At the hybrid DFT (HSE06) level, C14H15IO4S in P-1 shows a calculated least direct gap of 4.48 eV, a calculated band gap with spin-orbit coupling of 4.34 eV and a calculated least direct gap with spin-orbit coupling of 4.44 eV.
At the hybrid DFT (HSE06) level, Fr2PmAgBr6 in Fm-3m (remark: 4f levels left out) shows a calculated least direct gap of 4.85 eV, a calculated band gap with spin-orbit coupling of 4.43 eV and a calculated least direct gap with spin-orbit coupling of 4.73 eV.
According to hybrid DFT (HSE06), C5H7BrO2 in #19 has a calculated least direct gap of 5.46 eV and a calculated band gap with spin-orbit coupling of 5.27 eV.
At the hybrid DFT (HSE06) level, calcium phosphide (Ca3P2) in #164 shows a calculated least direct gap of 2.63 eV and a calculated band gap with spin-orbit coupling of 1.95 eV.